Crystal, Theory, Shortest distance across [Å], Interface dipole [eV]
Pm-3m TmTl(100) on P63/mmc YSF(10-10), r2SCAN+rVV10, 2.18, -0.00742